DFT results

1. B + Cl system (two neutral atoms in free space), lowest electronic state found, relative to the separate atoms: scalar-relativistic Hartree-Fock (remark: not checked against measurements) interaction energy ΔE$_{int}$ at 0.7 Å 104.0 eV, interaction energy ΔE$_{int}$ at 0.8 Å 66.88 eV, interaction energy ΔE$_{int}$ at 0.9 Å 40.29 eV, interaction energy ΔE$_{int}$ at 1 Å 22.71 eV, interaction energy ΔE$_{int}$ at 1.1 Å 11.59 eV, interaction energy ΔE$_{int}$ at 1.2 Å 4.742 eV
2. overlayer of C$_6$H$_6$ on Si-terminated Mo$_3$Si(110), 1.35 nm² cell: rev-vdW-DF2 (remark: not checked against measurements) ΔE$_{ads}$ per adsorbate (mean, 0.7 nm^-2, negative = exothermic) -0.53 eV, ΔE$_{ads}$ per adsorbate (mean, 1.5 nm^-2, negative = exothermic) -0.53 eV, ΔE$_{ads}$ per adsorbate (mean, 2.2 nm^-2, negative = exothermic) -0.55 eV, ΔE$_{ads}$ per adsorbate (mean, 3.0 nm^-2, negative = exothermic) -0.55 eV
3. single Y atom on freestanding pristine monolayer HfSe$_2$ in the 1T phase, at the transition state for passing through: r2SCAN+rVV10 vertical distance from the sheet midplane 0.80 Å, Bader effective charge of Y, positive for electron loss 1.70 e, minimum Y–Se distance 2.69 Å, minimum Y–Hf distance 2.87 Å, energy cost of deforming the sheet 4.90 eV
4. conversion of the ring species cyclo[C(CHC)CHCHCHCHCH]* to cyclo[C(CHC)CHCCHCHCH]* with release of H* onto Ru(0001): rev-vdW-DF2 C–H distance in the transition state, breaking bond 1.67 Å, imaginary frequency of the transition state (magnitude, rigid slab) 867 cm^-1, q$_{Bader}$(ads) at the TS -1.05 e, ZPE(TS) − ZPE(reactant state) -0.19 eV
5. InGaZnO$_4$ (amorphous, low density, 5.24 g/cm³), O atom (bonded to 2 Ga and 1 Zn; 2.83 Å from the defect) at interstitial H (charge -1; as a hydroxyl; nearest metals Zn at 2.4 Å, Zn at 2.4 Å, Ga at 2.7 Å, In at 3.0 Å and Zn at 3.4 Å): r²SCAN (remark: not checked against measurements; a learned potential made the glass; metals trap two of the electrons, and in HSE06 such forms are almost never as stable as charge +1; includes a lasting rearrangement of the glass; without the cell's charged background, about 0.2 eV higher per unit of positive charge; with the core hole its sign may differ) O 1s BE shift (initial state only) vs. mean O BE of the defect-free film -0.34 eV, change in the atom's initial-state O 1s binding energy on introducing the defect -0.13 eV
6. Si(NH$_2$)$_3$-N(CH$_3$)$_2$ (SiCN cluster model) + H2O at TS1 of aqueous Si-N bond cleavage, 3 further explicit waters, in pure water, associative path; at this point: Si-O forms: B3LYP-D4/C-PCM Si–N distance to the leaving group 1.899 Å, magnitude of the imaginary vibrational frequency 102 cm^-1, interatomic distance r(Si-O) for the developing bond 2.609 Å, angle between the incoming and leaving groups at the reaction center 73 °
7. gaseous Ti(vinyl)(OMe)2, name: dimethoxo(vinyl)titanium: ωB97M-V//ωB97X-D3(BJ) (remark: not checked against measurements; a ground state's spin is unsure) EA_ad 0.38 eV
8. first transition state in the aqueous cleavage of the Si-O bond of Si(OH)3-OH by water (helped by H3PO4), 3 further explicit waters, etchant at 1 mol/L, associative path; at this point: Si-O forms and 2 H transfers: B3LYP-D4/C-PCM Si–O distance to the leaving group 1.779 Å, magnitude of the imaginary vibrational frequency 536 cm^-1, interatomic distance r(Si-O) for the developing bond 1.960 Å, angle between the incoming and leaving groups at the reaction center 175 °
9. surface reaction AlH(CH$_3$)$_2$Br* + TiBr$_3$* → Ti(CH$_3$)Br$_3$* + AlH(CH$_3$)Br* on the Al-terminated γ-TiAl(110) surface: harmonic transition-state theory on RPBE//rev-vdW-DF2 (remark: a bond is so stretched that an adsorbate may be little more than its pieces; may include the slab's own magnetism; the path may rise further; the barrier may be far too high, as the path may not begin at the reactant's lowest pose; only an estimate, as no saddle converged) log10 of the forward rate constant in s⁻¹ at 200 °C, per site at unit coverages 3.7, log10 of the forward rate constant in s⁻¹ at 300 °C, per site at unit coverages 5.1, log10 of the forward rate constant in s⁻¹ at 400 °C, per site at unit coverages 6.0
10. gaseous TeI2, name: tellurium diiodide: ωB97M-V without VV10//ωB97X-D3(BJ) μ$_{tot}$ 0.80 D
11. non-crystalline Al$_2$O$_3$ carrying 7.2 OH per nm² of surface, C atom (in C2F3O2; bonded to 3 F and C) of reacted CF3COOH (split into C2F3O2 (on Al) and H (on O)), coverage 0.90 per nm²: r2SCAN ΔSCF on r2SCAN+rVV10 geometries (remark: not checked against measurements; one small patch, and a learned potential made the glass; the surface is metastable, as it has a lower form; other products may be lower) C 1s CLS vs. the C site with 3 F and one C as bonded neighbors in gas-phase CF$_3$COOH -1.38 eV, C 1s chemical shift in the initial-state approximation, referenced to carbon bonded to 3 F and one C in the free CF$_3$COOH molecule -0.50 eV, final-state contribution to the C 1s core-level shift relative to C bonded to 3 F and C in gas-phase CF$_3$COOH -0.88 eV
12. N on O's site in amorphous In-Zn oxide (In:Zn = 1:1), at an O site originally bonded to Zn at 1.92 Å, Zn at 1.96 Å, Zn at 2.04 Å, In at 2.21 Å: DD-PBE0 (remark: a learned potential made the glass; not checked against measurements, and a related check on crystals missed; one site in one model; includes a lasting rearrangement of the glass) (+1/−1) level's depth below the conduction band minimum 0.40 eV, (+1/−1) level relative to the valence band maximum 2.20 eV
13. gas-phase dissociative electron attachment e⁻ + Ni(C2Me2)(CO)3 → Ni(C2Me2)(CO)2⁻ + CO, C2Me2: 2-butyne: PBE0-D3(BJ)//ωB97X-D3(BJ) (remark: not checked against measurements; the double hybrid and the other functionals disagree) thermodynamic energy threshold E$_{thr}$ at 0 K 0.28 eV
14. substitutional B at a top-layer Si site of the Si/Ti-terminated TiSi(210) surface, axes b < c < a: RPBE on rescaled rev-vdW-DF2 geometries (remark: the same calculation in rev-vdW-DF2 missed its lab check on pure metals) substitution energy of B for Si (B referenced to gas-phase BH$_3$ minus 3/2 H$_2$, Si to solid Si) 0.38 eV, segregation energy E$_{seg}$ with respect to the same type of site at a depth of 5.0 Å (negative if this site is favoured) 0.69 eV
15. NiSi (nickel monosilicide) [Pnma, no. 62], (101)-oriented surface, outer planes as cut: Ni/Ni/Ni/Ni at depths of 0.0/0.1/1.4/1.5 Å, axes: 5.2 × 3.4 × 5.6 Å: r2SCAN+rVV10//rev-vdW-DF2 (remark: not checked against measurements) work function Φ 4.00 eV [observed: NiSi (Pnma): work function = 4.7 eV]
16. binding of F⁻ to [ScF(H$_2$O)$_5$]²⁺ in aqueous solution to form [ScF$_2$(H$_2$O)$_4$]⁺ and H$_2$O: ωB97M-V/SMD//B3LYP-D4 with 12 explicit outer waters plus a DLPNO-CCSD(T) correction found without them (remark: the same calculation in ωB97M-V/SMD missed its lab check; the method's mean absolute error on like measurements is 2.3 log units) log stability constant (log₁₀ K) at 25 °C 10.4
17. wurtzite aluminum nitride, missing N atom (VN), charge +1, atom: N with 4 Al at 1.86 to 1.92 Å, 3.1 Å from the defect: PBEsol ΔSCF on r2SCAN geometries (remark: such values missed their lab check) binding-energy shift of the N 1s photoemission peak from its position in the defect-free material 0.55 eV
18. gas-phase reaction SiHMe3 → SiMe3 + H: PBE0-D3(BJ) bond dissociation enthalpy (BDE) at 298 K 373.8 kJ/mol, ΔS(298 K, 1 bar) for the reaction 120 J/(mol K)
19. gas-phase reaction Rh(C5Me5)(chd) + H2 → RhH(chd) + C5Me5H, chd: 1,3-cyclohexadiene: r2SCAN-D4//PBE0-D3(BJ) (remark: not checked against measurements) heat of reaction at 298 K (ΔH, negative if exothermic) 245.3 kJ/mol
20. amorphous Ga-Zn-O with Ga:Zn = 5:1, H atom (neighbours Ga at 1.62 Å (which has 3 O), Ga at 1.67 Å (3 O); nearest O at 2.57 and 2.63 Å) at an O vacancy holding one H (charge +1; as H on metal; the missing O was bonded to 3 Ga; nearest metals Ga at 1.7 Å, Ga at 1.8 Å, Ga at 2.2 Å, Ga at 3.5 Å and Ga at 3.5 Å): HSE06 on r2SCAN geometries (remark: such values missed their lab check, which had only other elements; a learned potential made the glass) nuclear quadrupole coupling constant C_Q of ²H 0.109 MHz, η (EFG) 0.11
21. alpha-quartz silicon dioxide [P3$_2$21, no. 154], B-Cu pair (B$_{Si}$–Cu$_{i}$), charge +1, spin 1/2, about C1 symmetry, nucleus: O with 2 Si at 1.65 to 1.66 Å, 2.44 Å from the atom with the most spin: DD-PBE0 on HSE06 geometries a$_{iso}$(¹⁷O) -18.5 MHz, ¹⁷O anisotropic HFCC A$_{aniso}$ (A∥ = A$_{iso}$ + 2A_aniso) -4.57 MHz, ¹⁷O C$_Q$ -5.08 MHz, integrated spin magnetization in the atom's Voronoi volume 0.022 electrons
22. AlMe3 adsorbed on hydroxylated bixbyite Y2O3(111), with 3.1 bridging OH per nm², coverage 0.52 per nm², intact: RPA@PBEsol//r2SCAN+rVV10 (remark: not checked against measurements; counts from the monomer, though the vapour can be largely dimers) adsorption energy (negative if bound) -2.46 eV
23. dissociation of adsorbed CHC into C2* and H* on Al-terminated Al$_3$Ti(110): RPBE//rev-vdW-DF2 (remark: not checked against measurements) reaction energy E$_{rxn}$, non-interacting separate adsorbates 0.53 eV
24. ThCr2Si2-type ScCo$_2$Si$_2$, (101) top surface, current along [010], single crystal with fully diffuse surfaces: r2SCAN + a Boltzmann size-effect model (remark: not checked against measurements; its bulk resistivity comes from a calculation that missed its lab check) electrical resistivity as a 5 nm thin film at 295 K 36.5 μΩ cm, electrical resistivity as a 10 nm thin film at 295 K 27.8 μΩ cm, electrical resistivity as a 20 nm thin film at 295 K 23.1 μΩ cm
25. the reaction Mo(C6H6)2* → Mo(C6H6)* + C6H6* on Mo(110) precovered with 11.4 H per nm², 1.75 nm² cell: RPBE//rev-vdW-DF2 (remark: the clean surface's value is doubtful; DFT didn't follow the whole path; it binds differently on the clean surface) transition-state destabilisation relative to the clean surface, both energies referenced to the gas (positive = less stable) 1.62 eV
26. CH$_3$CCH(ads) on the mixed Mo–Si termination of tetragonal MoSi$_2$(110): r2SCAN+rVV10//rev-vdW-DF2 (remark: the same calculation in rev-vdW-DF2 missed its lab check on binding energies) harmonic Gibbs free energy of adsorption at 10 Pa and 200 °C -1.78 eV, harmonic Gibbs free energy of adsorption at 10 Pa and 300 °C -1.50 eV, harmonic Gibbs free energy of adsorption at 10 Pa and 400 °C -1.23 eV
27. H-covered 3C-SiC(001)-2×1, neutral P atom on Si's site, 1.52 nm² cell: rev-vdW-DF2//r2SCAN+rVV10 (remark: r2SCAN+rVV10 missed its lab check; a carrier lies partly on the slab's underside) E$_{seg}$(9→1), top layer, negative = favourable -0.24 eV, layer-9-to-layer-3 segregation energy, inter-row position, negative values favour segregation 0.17 eV, energy change on moving the atom from the ninth to the third layer, beneath a dimer row 0.14 eV, segregation energy from the ninth atomic layer to the top atomic layer, with that site's H gone to the gas as ½ H2 (negative if favourable) -1.22 eV
28. MeNH2 adsorbed on hydroxylated anatase TiO2(001), with 4.7 terminal OH per nm², coverage 0.78 per nm², reacted: CH6N (with H from the surface, unbound): ωB97M-V//r2SCAN+rVV10 (remark: not checked against measurements; the real surface's reconstruction is left out; other products may be lower) reactive adsorption energy relative to the gas-phase molecule (negative = exothermic) -1.04 eV
29. cubic gallium(III) phosphide, Si substitutional on P (SiP), charge -1, no free-carrier scattering, 1e20 defects/cm³: r2SCAN + T-matrix and Boltzmann transport (remark: this method missed its lab check on dopants that give free carriers; the defect's scattering is probably a little low) drop in κ$_{lat}$ at room temperature 13 %, Δ(1/κ) at room temperature 1.5 m K/kW
30. an extra Mo atom in organosilicate glass (SiCOH) with CH2 as a quarter of its bridges, mean over cells' lowest sites: DD-PBE0 on r2SCAN geometries (remark: not checked against measurements; the glass is a bond-switching model; this method may prefer other sites) (+1/0) level relative to the valence band maximum 5.08 eV
31. Co(0001) (clean surface), O atom (in Cl3MoO; bonded to Mo, and to 3 Co of the surface) of the adsorbed product of the step MoOCl4 → MoOCl3* + Cl*, coverage 1.19 per nm²: RPBE ΔSCF on r2SCAN+rVV10 geometries (remark: its lab check passed, but had no case like this; the product may have lower forms) Fermi-referenced O 1s XPS binding energy calibrated to a single measured peak 530.36 eV
32. amorphous In-Ga-Zn oxide (In:Ga:Zn = 4:1:1), O atom (bonded to 4 In; 3.15 Å from the defect) at an O vacancy (charge 0; the missing O was bonded to 2 In, 1 Ga and 1 Zn; nearest metals Ga at 1.3 Å, In at 2.0 Å, In at 2.4 Å, Zn at 2.5 Å and In at 3.5 Å): r²SCAN (remark: such values missed their lab check; a learned potential made the glass) ¹⁷O NMR quadrupolar coupling parameter C_Q -2.41 MHz, η (EFG) 0.84